Calculated properties

P4Sr3(010) surface in Fdd2, No. 43, 12.9 Å film; HSE; CBM depth below vacuum 2.02 eV
Mo4S4SeTe3 in Pm; PBE0; calculated widest band gap in the vicinity of the Fermi level 1.963 eV; calculated E_LUMO − E_HOMO 1.963 eV
ordered W0.75Mo0.25Ge0.75Si1.25 in Cm, No. 8, zinc at the germanium position (next to 1 Ge, 4 Si and 5 W), 16.7% Zn; GGA-PBE; unit-cell edge length a 8.062 angstrom; length of lattice vector b 4.612 angstrom; unit-cell parameter c 9.233 angstrom; avg. dopant–NN distance (10 neighbors) 2.680 angstrom; change in average atomic volume -0.043 %
spinel MgIn2O4 in Fd-3m; r²SCAN; ν (Hill average) 0.308; aggregate compressional wave velocity V_P 6.303 km/s; transverse wave speed c_T in a polycrystalline solid 3.320 km/s; θ_D from elastic constants 472.7 K